First-principles data

NiTiSc (001) [Pnma], 11.0 Å thick film by DFT (PBEsol) -> work function Φ 3.1 eV
MgSm2IrO6 [P21/c], (010) surface, 8.4 Å film by DFT (PBEsol) -> work function Φ 4.7 eV
PdPtMgGe (110) [F-43m], 8.8 Å thick film by hybrid DFT (HSE06) -> work function Φ 4.2 eV
TaTi<sub>3</sub> (100) [Imm2], 8.4 Å thick film by r²SCAN+D3(BJ)-ATM+SOC -> work function Φ 3.4 eV
GeSbTe<sub>3</sub>, lead substitutional on antimony in a sheet, substituted fraction x = 1/8 by DFT (r2SCAN) -> work function Φ 5.1 eV
Ti<sub>2</sub>HfC (100) [Cmmm], 4.6 Å thick film by r²SCAN+SOC -> work function Φ 4.0 eV
CaVB4 [P6/mmm], (11-20) surface, 6.1 Å film by BEEF-vdW -> work function Φ 3.8 eV
Al<sub>2</sub>GaB<sub>2</sub>As<sub>5</sub> (11-20) [R3m], 5.6 Å thick film by r²SCAN+D4 (remark: doubtful) -> work function Φ 5.2 eV
Se [Cmcm], (010) surface, 7.8 Å film by DFT (r2SCAN) -> work function Φ 5.1 eV [expt.: Se (phase not stated): work function 5.9 eV (clean surface in vacuum)]
In<sub>2</sub>Ir (110) [Fm-3m], 6.7 Å thick film by optB88-vdW -> work function Φ 4.6 eV
Al<sub>6</sub>CoGe<sub>2</sub> (10-10) [P-62m], 17.2 Å thick film by SOGGA -> work function Φ 4.0 eV
VTaGe (010) [Pnma], 6.8 Å thick film by r²SCAN+D3(BJ)-ATM -> work function Φ 4.2 eV
triniobium octabromide, two-dimensional (2D) nanosheet by DFT (PBEsol) -> work function Φ 4.4 eV
Zr6PtPd [I4/mmm], (100) surface, 4.7 Å film by r²SCAN+D3(BJ)-ATM -> work function Φ 3.8 eV
LaAg2Sn2 [I4/mmm], (100) surface, 6.8 Å film by HSE12 -> work function Φ 3.8 eV
Rh<sub>4</sub>Cr, (110) surface slab, ~13 Å thick ({210} of the parent cubic lattice) by DFT (r2SCAN) (remark: doubtful) -> work function Φ 4.5 eV
CrCoP<sub>2</sub> (010) [P2<sub>1</sub>/m], 10.7 Å thick film by MS-B86bl (remark: doubtful) -> work function Φ 4.6 eV
Ir<sub>3</sub>HfSc<sub>2</sub> (110) [P4/mmm], 8.8 Å thick film by vdW-DF-cx -> work function Φ 3.8 eV
GaCuPt<sub>2</sub> (100) [I4/mmm], 6.0 Å thick film by MS-PBEl -> work function Φ 4.9 eV
Au<sub>2</sub>Ba (110) [I4<sub>1</sub>/amd], 9.4 Å thick film by hybrid DFT (HSE06) -> work function Φ 2.6 eV
In<sub>2</sub>AuCa (110) [Cmcm], 8.4 Å thick film by vdW-DF-cx -> work function Φ 2.7 eV
RaN<sub>2</sub> (010) [C2/c], 8.9 Å thick film by DFT (PBEsol) -> work function Φ 1.7 eV
GaInAs<sub>2</sub> (11-20) [R-3m], 9.6 Å thick film by r²SCAN+SOC -> work function Φ 4.8 eV
Ge<sub>2</sub>SbTe<sub>4</sub> (110) [C2/m], 3.9 Å thick film by HSEsol -> work function Φ 4.8 eV
Y2IrGe, (010) film, about 8 Å thick (on the ordered crystal's own axes) by DFT (PBEsol) -> work function Φ 3.6 eV
MoNbSi (001) [Pnma], 4.0 Å thick film by HSE12s -> work function Φ 4.4 eV
Ni<sub>8</sub>ScP<sub>2</sub> (001) [C2/m], 20.2 Å thick film by vdW-DF3-opt1 -> work function Φ 4.9 eV
Zn<sub>4</sub>Pt<sub>2</sub>Ba (100) [P4<sub>2</sub>/mnm], 11.8 Å thick film by r²SCAN+D3(BJ) -> work function Φ 3.8 eV
SnZrScC (10-10) [P6<sub>3</sub>mc], 11.6 Å thick film by hybrid DFT (HSE06) -> work function Φ 3.3 eV
V2WFe [Fm-3m], (110) surface, 6.2 Å film by DFT (PBEsol) (remark: doubtful) -> work function Φ 4.8 eV
Ni<sub>2</sub>Pt<sub>4</sub>Co<sub>3</sub>, (100) surface slab, thickness ≈ 8 Å, indices referred to the ordered cell, Al substituted for the outermost Pt by hybrid DFT (HSE06) -> work function Φ 4.2 eV
Ni<sub>2</sub>CoIrSc<sub>4</sub> (11-20) [R-3m], 8.9 Å thick film by BLYP -> work function Φ 3.0 eV